DFT results

At the PBEsol level, the band of the bend of CH bonded to two C and Ru (mixed with the C-C stretch of CH bonded to two C and Ru; the highest in wavenumber of 3 such; 2 modes per cell) at the reacting site before the step O-Ru(EtCp)* + N2H4 → O-Ru(NHNH2)* + EtCpH (earlier: Ru(EtCp)(dmpd) binds at O-H and loses dmpd as Hdmpd; dmpd = 2,4-dimethylpentadienyl) on α-cristobalite SiO₂(101) surface with 4.9 single silanol groups per nm² (simulation cell of 1.6 nm²) (remark: such values missed their lab check in r2SCAN+rVV10; another conformer than in r2SCAN+rVV10) shows an intensity-weighted average harmonic wavenumber of 1186 cm-1.